DFT results

HfZr2Fe (P4/mmm)
functional: WC
density of states N(E) averaged over approximately E_F ± 0.2 eV: 1.153 states/eV per atom
avg. Fermi velocity v_F: 3.149 10⁵ m/s